Computed values

At the HSE06 hybrid DFT level, a regular Si-Si bond near the interface of SiO2 on relaxed Si0.75Ge0.25(001) (0.7 Å into the Si0.75Ge0.25 from interface 2, at a site bonded to 1 O + 3 Si) (remark: one site in one model) shows a net spin moment (charge state 0) of 0.00 μB and a shortest distance across the site, Si-Si (charge state 0) of 2.44 Å.